{"formula": "K2Na2HgAs2 (11-20)", "sg": "R-3m, #166", "case": "10.6 Å film", "xc": "HSE06 hybrid DFT", "electron affinity [eV]": 2.34}
{"formula": "ZrAlNb2C3", "sg": "Cm, #8", "xc": "r2SCAN meta-GGA", "transverse speed of sound in a polycrystal [km/s]": 4.118, "elastic Debye temperature [K]": 582.3}
{"formula": "CmPd3", "case": "(111)-cut slab, about 7 Å thick, with Pb for the outermost Cm", "xc": "DFT-LDA", "net moment [μB per atom]": 0.58}
{"formula": "Ti2Ni", "sg": "I4/mmm, #139", "xc": "r2SCAN meta-GGA", "lattice constant a [Å]": 2.992, "lattice constant c [Å]": 9.680, "density [g/cm³]": 5.919, "mean distance to the nearest neighbour [Å]": 2.605, "shortest distance between two atoms [Å]": 2.605}
{"formula": "Ru2IrSi3", "sg": "P4/mmm, #123", "case": "neutral ruthenium-site vacancy, 24-atom cell", "xc": "BEEF-vdW", "density of states within about 0.4 eV of the Fermi level [states/eV per atom]": 0.425}
{"formula": "ErCo2Si2 (100)", "sg": "I4/mmm, #139", "case": "7.6 Å film", "xc": "DFT (PBEsol)", "work function [eV]": 4.16}
{"formula": "VRh2Ga", "sg": "I4/mmm", "xc": "vdW-DF2", "density of states within about 0.4 eV of the Fermi level [states/eV per atom]": 0.929, "spin polarisation near the Fermi level [%]": 22.64, "largest spin moment on one atom [μB]": 0.292}
{"formula": "MnCo5Al4", "sg": "P4/mmm", "case": "neutral Co vacancy (site 1 of 3), 40-atom cell", "xc": "r2SCAN+rVV10", "density of states within about 0.4 eV of the Fermi level [states/eV per atom]": 0.430, "spin polarisation near the Fermi level [%]": 24.37, "net spin moment of the cell [μB]": 19.88, "largest spin moment on one atom [μB]": 3.178}
{"formula": "MgBe2Se3 (010)", "sg": "Cc, #9", "case": "11.5 Å film", "xc": "revTPSS", "ionization potential [eV]": 5.86}
{"formula": "Rh4Co5", "sg": "I4/mmm, #139", "case": "cobalt-site zinc (next to 8 Co and 4 Rh), 1 in 15", "xc": "r2SCAN meta-GGA", "substitution energy [eV]": -0.20}
{"formula": "VHf3NbC5", "sg": "Imm2", "case": "(010) surface, 6.7 Å film", "xc": "PET-MAD-S 1.6 (machine-learned potential)", "surface energy [J/m²]": 1.79}
{"formula": "SrCu2As2", "case": "(100)-cut slab, about 11 Å thick (on the ordered crystal's own axes)", "xc": "r2SCAN meta-GGA", "work function [eV]": 3.93}
{"formula": "AuAsTe4", "sg": "C2/m, #12", "xc": "DFT (PBEsol)", "remark": "without LO-TO splitting", "top optical phonon [cm⁻¹]": 159}
{"formula": "Rh5Zn4Si", "sg": "P4/mmm", "xc": "SevenNet-0 (machine-learned potential)", "bulk modulus [GPa]": 194}
{"formula": "LaNi6Si4", "sg": "P-6m2", "case": "Ga substituting for Si (9-fold site), 1 in 12", "xc": "MACE-MPA-0 (machine-learned potential)", "substitution energy [eV]": 0.86}
{"formula": "Ca3Pd2Sn3 (010)", "sg": "C2/m, #12", "case": "9.2 Å film", "xc": "PET-OMAD-S (machine-learned potential)", "remark": "doubtful: the cells may differ in a second way, such as a distortion that only some of them made, so their differences needn't come from the stated change", "surface energy [J/m²]": 0.85}
{"formula": "TlCuTiTe3", "sg": "P2_1/m, #11", "xc": "HSE06 hybrid DFT", "theoretical smallest direct gap [eV]": 0.627}
{"formula": "AlB2N3", "sg": "Pm, #6", "xc": "DSH", "theoretical widest gap near the Fermi level [eV]": 5.394, "theoretical gap between filled and empty levels [eV]": 5.394}
{"formula": "NaCuTiF6", "sg": "P312, #149", "xc": "PET-MAD-S 1.6 (machine-learned potential)", "bulk modulus [GPa]": 68}
{"formula": "Ti3Mn8Ga", "sg": "P3m1", "case": "Hf substituting for Ti (next to 12 Mn and 4 Ti), 1 in 9", "xc": "MACE-MPA-0 (machine-learned potential)", "substitution energy [eV]": 0.28}
{"formula": "LiCa2TcH6", "sg": "Fm-3m, #225", "case": "neutral hydrogen-site vacancy, 40-atom cell, from the pure elements", "xc": "r2SCAN meta-GGA", "defect formation energy [eV]": 1.75}
{"formula": "Rb2ReCl6 (111)", "sg": "Fm-3m, #225", "case": "23.0 Å film", "xc": "DFT (PBEsol)", "remark": "not the ground state", "net moment [μB per atom]": 0.33}
{"formula": "Cu2SnTe3", "sg": "Imm2", "case": "(010) surface, 19.3 Å film", "xc": "r2SCAN meta-GGA", "work function [eV]": 4.56}
{"formula": "Nb2RuTe4 (110)", "sg": "C2/m, #12", "case": "10.6 Å film", "xc": "DFT (PBEsol)", "work function [eV]": 4.52}
{"formula": "TiVCoAl", "sg": "F-43m", "case": "(110) surface, 8.4 Å film", "xc": "r2SCAN+rVV10", "remark": "doubtful", "work function [eV]": 4.42}
{"formula": "FePt2Ni6", "sg": "C2/m", "xc": "PET-OMat-S (machine-learned potential)", "volume [Å³ per atom]": 12.1}
{"formula": "In6N3PAs2", "sg": "Cm, #8", "case": "nitrogen-site carbon (site 2 of 3), 1 in 9", "xc": "r2SCAN meta-GGA", "remark": "doubtful", "substitution energy [eV]": 1.76}
{"formula": "Mg2CdZnSe4 (010)", "sg": "Cm, #8", "case": "4.2 Å film", "xc": "r2SCAN+D3(BJ)", "ionization potential [eV]": 6.42}
{"formula": "Ni2SnO4", "sg": "Fd-3m, #227", "xc": "PBEsol+DMFT", "largest lasting moment of a d shell in the paramagnet [μB]": 1.868, "largest instantaneous moment of a d shell [μB]": 1.904}
{"formula": "Mg3GaAlN4", "sg": "Cc, #9", "case": "neutral magnesium-site vacancy (site 3 of 3), 36-atom cell, from the pure elements", "xc": "r2SCAN meta-GGA", "defect formation energy [eV]": 4.13}
{"formula": "CaBe2Ge2-type SrPd2Sb2 (100)", "case": "11.6 Å film", "xc": "r2SCAN meta-GGA", "density of states within about 0.2 eV of the Fermi level [states/eV per atom]": 0.465}
{"formula": "Ca2PdCuAl4 (010)", "sg": "Amm2, #38", "case": "4.2 Å film", "xc": "vdW-DF2", "work function [eV]": 3.47}